DFT results

At the GGA-PBEsol level, MnV<sub>2</sub>Si (space group Fm-3m, cubic) (on the lattice of Mo2MnSi) (remark: doubtful) shows a net magnetic moment of 0.22 μB/atom.